Q: What does HLE16 give for K2CuC2O6 [Fdd2]?
A: The largest spin moment on one atom is 0.463 μB.